Computed values

We ran BLYP on monoclinic Bi$_{2}$In$_{3}$O$_{14}$Y$_{3}$ (C2) (remark: doubtful: it includes the strain energy of another functional's geometry) and found that its energy of mixing from Y3BiO7 and In3BiO7 in the Cmcm structure is 6.063 meV/atom.
When monoclinic Bi$_{2}$In$_{5}$O$_{14}$Y (C2/m) is calculated with DFT-r2SCAN (remark: doubtful: the cell and its end members may not have kept one structure), the energy of mixing from Y3BiO7 and In3BiO7 in the Cmcm structure is -17.14 meV/atom.